Computed values

| Formula | Symmetry | Case | Theory | Remark | Result |
|---|---|---|---|---|---|
| clean molybdenum (110) surface | - | ordered monolayer of the carboxylic acid C13H10O2 (R-COOH → RCOO* + ½ H2, R = biphenyl-4-yl) | optB88-vdW on rev-vdW-DF2 geometries | this kind of calculation missed its lab check; at one density or more, a carboxylate has bent over, and binds through its carbon too | packing density with the lowest energy per molecule (out of 3.58, 4.09 and 4.77) 4.09 molecules/nm² |
| CHCNH2 adsorbed on Co(0001) | - | - | optB88-vdW//rev-vdW-DF2 | the same calculation in rev-vdW-DF2 missed its lab check | adsorption energy (negative if bound) -2.98 eV; formation energy (against CH4(g), NH3(g) and H2(g)) 2.06 eV |
| gas-phase dissociative electron attachment e⁻ + ZnHEt → ZnH⁻ + C2H5 | - | - | PBE0-D3(BJ)//ωB97X-D3(BJ) | not checked against measurements | thermochemical threshold energy at 0 K 1.95 eV |
| ZrBr | R-3m, no. 166 | after r2SCAN structural relaxation | r²SCAN + Boltzmann transport with a constant mean free path | this method missed its lab check; without dispersion, so weakly bound layers or chains may lie too far apart; its Fermi surface is small, so slight doping could change this greatly; it has a gap, or nearly one, in some functional, so may be no metal; the mean Hall coefficient's sign depends on the scattering that is assumed; so anisotropic that a polycrystal's value can lie far from the mean; numerically unsure, as it hardly conducts in one direction | ordinary weak-field Hall coefficient at 295 K (negative if electron-like) (field along a) -256 ×10⁻¹⁰ m³/C; ordinary weak-field Hall coefficient at 295 K (negative if electron-like) (field along c) 237 ×10⁻¹⁰ m³/C; ordinary weak-field Hall coefficient at 295 K (negative if electron-like) (averaged over directions) -92.0 ×10⁻¹⁰ m³/C |
| Si (Fd-3m) with Te on 3.12% of the Si sites (1.5×10²¹ cm⁻³) | - | periodic array of neutral dopants, at the undoped r2SCAN lattice, no spin-orbit coupling | HSE06 on r²SCAN geometries | this method missed its lab check | computed change in the band gap (undoped host with as many electrons in jellium) -0.100 eV; optical effective mass (undoped host with as many electrons in jellium) 0.351 m_e; unscreened plasma energy (undoped host with as many electrons in jellium) 3.49 eV |
| one Ca atom on a perfect hexagonal SiO₂ bilayer sheet without a substrate | - | - | rev-vdW-DF2 on r²SCAN+rVV10 geometries | the same calculation in r2SCAN+rVV10 missed its lab check | binding energy (at its deepest site, against the free atom, positive if bound) 0.45 eV; energy relative to the free atom (at the transition state for passing through) 1.08 eV |
| strained Si₀.₅Ge₀.₅(001)-(2×1):H, lattice-matched in plane to Si (strain −2.0%) | - | reaction PH3(g) + H* → PH2* + H2(g) (exchange with a surface group; the two bonds swap partners) at a surface Si atom, periodic surface cell, 2.36 nm² | transition-state theory on ωB97M-V//r²SCAN+rVV10 | not checked against measurements; one random arrangement of the alloy | log10 of the rate of crossing the barrier in s⁻¹ (from the gas at 1 Torr, per free site, 400 °C) -14.3; log10 of the rate of crossing the barrier in s⁻¹ (from the gas at 1 Torr, per free site, 600 °C) -10.3; log10 of the rate of crossing the barrier in s⁻¹ (from the gas at 1 Torr, per free site, 800 °C) -7.7; log10 of the rate of crossing the barrier in s⁻¹ (from the gas at 1 Torr, per free site, 1000 °C) -5.9; log10 of the rate constant of crossing the barrier in s⁻¹ (from the adsorbed state, 400 °C) -6.8; log10 of the rate constant of crossing the barrier in s⁻¹ (from the adsorbed state, 600 °C) -2.6 |
| gas-phase dissociative electron attachment e⁻ + HNsBu2 → NsBu2⁻ + H | - | parent molecule: di-sec-butylamine | PBE0-D3(BJ)//ωB97X-D3(BJ) | not checked against measurements | thermochemical threshold energy at 0 K 3.04 eV |
| inward migration of atomic hydrogen at the (110) surface of niobium | - | 1.6 × 10¹⁴ H atoms/cm², migration from the most favorable site no deeper than 2.15 Å to the most favorable one 2.15–4.3 Å deep | rev-vdW-DF2 | - | overall barrier (without zero-point energy) 0.14 eV; zero-point correction to the barrier -0.05 eV; rate prefactor (300 °C) 1.1e+13 s⁻¹ |
| the gas-phase reaction Ru(C2H5)Cp(CO) + cyclo[NHSiH2NHSiH2] → RuH(cyclo[NSiH2NHSiH2])(C2H5)Cp(CO) | - | second reactant: a molecular model of a silazane ring of two Si; surface modeled: silicon nitride | r²SCAN-D4//ωB97X-D3(BJ) | not checked against measurements; a structure keeps a stray imaginary mode | activation enthalpy at 298 K (from separated reactants, singlet path) 54.4 kJ/mol |
| Si at the Σ5 symmetric tilt grain boundary on the (310) plane with [001] tilt axis in fcc Cu | - | substitutional at a Cu site 1.6 Å from the GB plane, one solute per 0.81 nm² | r²SCAN | this method missed its lab check | segregation energy from a substitutional site in bulk Cu (negative if bound) -0.05 eV |
| surface reaction SiH₂N(CH₃)₂_ads → N(CH₃)₂_ads + SiH₂_ads on Mo₅Si₃(110), Si termination | - | - | RPBE//rev-vdW-DF2 | - | activation barrier from the adsorbed reactant 1.03 eV |